Computed values

Task: estimate the rev-vdW-DF2 result for rhombohedral PbSnSe3 [No. 160].
Answer: density 6.865 g cm⁻³, mean nearest-neighbor separation 2.815 Å, cell length a 4.039 Å, c 28.91 Å and mean distance d_avg of the 6 nearest atoms from the Sn site 2.815 Å

Experimentally, La (α hcp, P63/mmc) has a density of 6.174 g/cm³ (293 K, X-ray).
Q: What does PBEsol give for hcp La [P63/mmc]?
A: The density is 6.672 g cm⁻³, the mean nearest-neighbor separation is 3.654 Å, the cell length a is 3.659 Å, the c is 5.963 Å and the mean distance d_avg of the 12 nearest atoms from the La site is 3.657 Å.

Q: What does PBEsol give for hexagonal lutetium monosulfide (LuS) [No. 194]?
A: The density is 8.972 g cm⁻³, the mean nearest-neighbor separation is 2.686 Å, the cell length a is 3.624 Å, the c is 6.736 Å and the shortest interatomic distance involving Lu is 2.686 Å.

As measured, CO2 (cubic, Pa-3) has a density of 1.56 g/cm³ (194 K).
Task: estimate the PBEsol result for orthorhombic carbon dioxide (CO2) [No. 56].
Answer: density 3.037 g cm⁻³, mean nearest-neighbor separation 1.365 Å, cell length a 3.876 Å, length of lattice vector b 6.863 Å, c 7.237 Å and mean distance d_avg of the 4 nearest atoms from the C site 1.386 Å

Task: estimate the PBE result for monoclinic Sc2Al3BN6 [No. 8].
Answer: density 3.369 g cm⁻³, mean nearest-neighbor separation 1.828 Å, cell length a 11.22 Å, length of lattice vector b 3.174 Å, c 7.480 Å and conventional-cell β 100.4 degrees

Q: What does PBE give for trigonal InGaAlSb3 [No. 156]?
A: The density is 4.957 g cm⁻³, the mean nearest-neighbor separation is 2.728 Å, the cell length a is 4.483 Å, the c is 22.21 Å and the mean distance d_avg of the 4 nearest atoms from the Sb site is 2.757 Å.

Q: What does PBE give for monoclinic Ba3Ti2SnO9 [No. 8]?
A: The density is 6.285 g cm⁻³, the mean nearest-neighbor separation is 2.147 Å, the cell length a is 10.01 Å, the length of lattice vector b is 5.758 Å, the c is 7.064 Å and the conventional-cell β is 90.19 degrees.

Task: estimate the PBEsol result for tetragonal Cd2HgSe3 [No. 119].
Answer: density 6.431 g cm⁻³, mean nearest-neighbor separation 2.642 Å, cell length a 4.327 Å, c 18.27 Å and mean distance d_avg of the 4 nearest atoms from the Se site 2.645 Å

Q: What does PBE+D3(BJ) give for trigonal TaWS2Se2 [No. 156]?
A: The density is 8.426 g cm⁻³, the mean nearest-neighbor separation is 2.480 Å, the cell length a is 3.289 Å, the c is 12.35 Å and the mean distance d_avg of the 6 nearest atoms from the W site is 2.485 Å.

Q: What does PBE give for ScTaInC [P-3m1] (P3m1 order with 0% unlike pairs)?
A: The density is 8.573 g cm⁻³ and the mean nearest-neighbor separation is 2.444 Å.

Task: estimate the PBE result for Ti3S2 [R32].
Answer: density 4.165 g cm⁻³, mean nearest-neighbor separation 2.415 Å, cell length a 5.435 Å, c 9.711 Å and mean distance d_avg of the 8 nearest atoms from the Ti site 2.779 Å

Experimentally, Sn (β, white, I41/amd) has a density of 7.298 g/cm³ (298 K).
Task: estimate the PBE result for Sn [Pm-3m].
Answer: density 6.691 g cm⁻³, mean nearest-neighbor separation 3.089 Å, cell length a 3.089 Å and mean distance d_avg of the 3 nearest atoms from the Sn site 3.089 Å

Task: estimate the PBEsol result for monoclinic Si2GeO6 [No. 5].
Answer: density 3.170 g cm⁻³, mean nearest-neighbor separation 1.639 Å, cell length a 8.664 Å, length of lattice vector b 4.932 Å, c 5.511 Å and conventional-cell β 90.66 degrees

Q: What does r2SCAN give for trigonal Cd3Zn3STe5 [No. 156]?
A: The density is 5.521 g cm⁻³, the mean nearest-neighbor separation is 2.645 Å, the cell length a is 4.386 Å and the mean distance d_avg of the 4 nearest atoms from the Cd site is 2.731 Å.

Task: estimate the PBE result for tetragonal AgCo2Ni [No. 99].
Answer: density 9.345 g cm⁻³, mean nearest-neighbor separation 2.488 Å, cell length a 2.641 Å, c 7.248 Å and mean distance d_avg of the 12 nearest atoms from the Ag site 2.726 Å

Q: What does PBEsol give for monoclinic NaLiP2Se4 [No. 8]?
A: The density is 3.936 g cm⁻³, the mean nearest-neighbor separation is 2.366 Å, the cell length a is 5.452 Å, the length of lattice vector b is 5.363 Å, the c is 11.81 Å and the conventional-cell β is 94.61 degrees.